HSE06 predicts that an N vacancy near the interface of SiO2 on Si3N4 (model 2) (2.2 Å into the amorphous Si3N4 from interface 2, at a site bonded to 3 Si) (remark: one site in one model; one charge is only metastable; the glass itself may hold the carrier; this method missed its lab check; includes rebonding) has a vertical CTL (-2 → -1) referenced to the VBM of a-Si₃N₄ of 3.10 eV, a reorganisation energy released in charge state -1 after vertical charge transition from -2 of 1.43 eV and a 1D configuration coordinate offset ΔQ, charge states -1/-2 of 13.1 amu^½ Å.